First-principles data

1. CaN₄Nd₂Zr (Fmm2, No. 42): r2SCAN, of the electrons alone, at long wavelengths linear birefringence 0.120, refractive index 2.854
2. Bi3AsTe6 (R3m): r2SCAN, of the electrons alone, at long wavelengths linear birefringence 1.261, refractive index 5.286